DFT results

Task: estimate the DFT-r2SCAN result for the La$_{3}$In$_{5}$(111) surface [Cmcm] (In-terminated, with In and La beneath).
Answer: surface energy 0.88 J/m2